First-principles data

Calculations on the hafnium–magnesium complex (HfGa–MgGa) in β-Ga$_{2}$O$_{3}$ (C2/m) with HSE yield a total spin moment for q = +1 of 1 μB and a total spin moment for q = 0 of 0 μB.
With HSE, we obtain for the calcium–oxygen complex (CaAl–ON) in w-AlN a total spin moment for q = +1 of 1 μB and a total spin moment for q = 0 of 0 μB.